First-principles data

r²SCAN predicts that magnesium on the aluminum site in ordered Ga$_{0.25}$Al$_{0.75}$P (P-43m) (ordered alloy) has a Bader charge of the Mg atom (defect charge -1) of 1.61 e.

r²SCAN+rVV10 predicts that an interstitial magnesium atom in clausthalite (lead(II) selenide) has a Bader charge of the Mg atom (defect charge +2) of 1.64 e.

r²SCAN+rVV10 gives a top Mg atom (originally bonded to 5 F) carrying 2 C2H5 (the surface has 2 F fewer) on MgF$_{2}$ (110) (cell area 1.58 nm²) a Bader charge of the Mg atom of 1.75 e, a total Bader charge of the ligands of -1.60 e, an outward displacement of the Mg atom of 0.12 Å, a length of the Mg atom's shortest bond to the surface of 1.98 Å and a number of the Mg atom's remaining bonds to the surface of 3.

HSE gives Mg substitutional at the Mo site of freestanding single-layer 2H-MoSe$_{2}$ (remark: such sites, shapes and spins missed their lab check) a Bader charge of the Mg atom (charge -1) of 1.66 e, a distance from the Mg atom to its nearest neighbour, Se (charge -2) of 2.62 Å and a Bader charge of the Mg atom (charge -2) of 1.66 e.